Simulation summary

r2SCAN run on tetragonal Ca-Ni-Cu compound CaNi47Cu16 (I4/mmm, no. 139) finished: bulk modulus = 193 GPa
HSE06 run on monoclinic silver magnesium gallium selenide (AgMgGaSe3) (Cm, no. 8) finished: calculated band gap = 1.3 eV